{"formula": "CoNiRu4Ta2", "sg": "P4/mmm", "case": "-3% strain along [001], no Poisson relaxation", "xc": "mBEEF", "remark": "doubtful", "energy relative to the unstrained cell [meV/atom]": 16.10}
{"formula": "Ca4Ni4Cd", "sg": "C2/m", "xc": "r²SCAN+rVV10", "density of states within about 0.2 eV of the Fermi level [states/eV per atom]": 0.499}
{"formula": "C12H12S4", "sg": "C2/m", "case": "at 4.5 GPa", "xc": "HSEsol", "theoretical band gap [eV]": 2.63}
{"formula": "Au2Co3Mn2NNi", "sg": "Fmm2", "case": "-2.25% equibiaxial strain in (001), other strain components zero", "xc": "PBEsol+DMFT", "largest lasting moment of a d shell in the paramagnet [μB]": 3.451, "largest instantaneous moment of a d shell [μB]": 3.638}
{"formula": "Al9Cu4Ni2", "sg": "P-3m1", "case": "at 10 GPa", "xc": "PET-OMat-S (machine-learned potential)", "volume [Å³/atom]": 13.4}
{"formula": "CoNi2Si4V2", "sg": "P3m1", "xc": "DFT-r2SCAN", "magnetic moment [μB/atom]": 0.17}
{"formula": "C6H2Br2N2O", "sg": "P212121", "case": "at 1 GPa", "xc": "r²SCAN+D3(BJ)-ATM", "electron effective mass [m_e]": 3.60}
{"formula": "MgTe2Zr", "sg": "P63/mmc", "xc": "r²SCAN+rVV10", "volume [Å³/atom]": 25.1}
{"formula": "RbCdSbCl6", "sg": "P312", "case": "-1.2% biaxial strain in the (0001) plane", "xc": "DFT-HSE06", "lattice constant a [Å]": 6.851, "lattice constant c [Å]": 7.394, "density [g/cm³]": 2.941, "mean distance to the nearest neighbour [Å]": 2.724, "shortest distance from Cl to its first shell of neighbours [Å]": 2.646, "longest distance from Cl to its first shell of neighbours [Å]": 2.656}
{"formula": "Co2Cu4Al", "sg": "C2/m", "case": "-1% biaxial strain in the (001) plane", "xc": "GAM", "theoretical band gap [eV]": 0.00}
{"formula": "orthorhombic germanium monosulfide", "sg": "Pnma", "xc": "DFT-HSE06", "remark": "doubtful", "extinction coefficient at 589 nm": 0.025}
{"formula": "GaRuV", "sg": "P63/mmc", "xc": "DFT-PBEsol", "volume [Å³/atom]": 13.4}
{"formula": "AgAlMgTe3", "sg": "Cm", "xc": "DFT-PBEsol", "theoretical smallest direct gap [eV]": 0.797}
{"formula": "B1 yttrium monoselenide", "case": "at 4.5 GPa", "xc": "SevenNet-0 (machine-learned potential)", "remark": "without LO-TO splitting", "highest zone-center phonon [cm-1]": 196}
{"formula": "Ge3Mg4N8Si", "sg": "P-4", "xc": "PET-OMAD-S (machine-learned potential)", "volume [Å³/atom]": 11.5}
{"formula": "Cu3IrNb2", "sg": "P63/mmc", "xc": "DFT-PBEsol", "volume [Å³/atom]": 13.9}
{"formula": "LaO6PtSb", "sg": "P312", "xc": "DFT-PBEsol", "remark": "doubtful", "electron effective mass [m_e]": 1.51}
{"formula": "Bi2N2Pb3Sr3", "sg": "P-3m1", "case": "at 4 GPa", "xc": "DFT-r2SCAN", "theoretical band gap [eV]": 0.00}
{"formula": "Nb4Mo", "sg": "R-3m", "xc": "LAK", "density of states within about 0.2 eV of the Fermi level [states/eV per atom]": 1.010}
{"formula": "FeNSc3", "sg": "Pm-3m", "xc": "DFT-PBEsol", "remark": "without LO-TO splitting", "highest zone-center phonon [cm-1]": 476}
{"formula": "Bi2HgO4", "sg": "C2/m", "xc": "DFT-HSE06", "theoretical band gap [eV]": 3.20}
{"formula": "Cu2S4SiSr", "sg": "P-421m", "xc": "PET-OMat-S (machine-learned potential)", "highest zone-centre vibration of the computed cell [cm⁻¹]": 329.6, "energy relative to the I-42m order [meV/atom]": 294.4}
{"formula": "Br2CuFeI2", "sg": "P1", "case": "(010) plane strained biaxially by -2%", "xc": "DFT-HSE06", "hole mass (harmonic mean over directions) [m_e]": 1.907, "largest spin moment on one atom [μB]": 3.926, "energy relative to the unstrained cell [meV/atom]": 1.435, "mean in-plane stress, positive in tension [GPa]": -0.324}
{"formula": "LuHBrI", "sg": "P3m1", "xc": "HSE06+D3", "density [g/cm³]": 6.635, "mean distance to the nearest neighbour [Å]": 2.586, "lattice constant a [Å]": 3.832, "lattice constant c [Å]": 30.13}